First-principles data

LaFe4Si4 (#87) | r2SCAN | principal component of the electric field gradient at the silicon site -3.61 ×10²¹ V/m² | Si quadrupolar asymmetry parameter η_Q 0.70
Zr2CuZn (P4/mmm) | r2SCAN | principal component of the electric field gradient at the zirconium site -1.02 ×10²¹ V/m² | Zr quadrupolar asymmetry parameter η_Q 0.00 | magnitude of e²qQ/h at the Zr site 4.36 MHz | highest-frequency Zr NQR line 1.31 MHz | principal component of the electric field gradient at the copper site -1.86 ×10²¹ V/m² | Cu quadrupolar asymmetry parameter η_Q 0.00